According to HISS, the (11-20) surface of CdGeTeO6 (space group P312) (7.6 Å film) has a valence band maximum below the vacuum level of 9.0 eV. At the HISS+SOC level, a (100) film of CsHSe (about 10 Å thick (on the ordered crystal's own axes), with Tl for the outermost Cs) shows a valence band maximum below the vacuum level of 5.5 eV.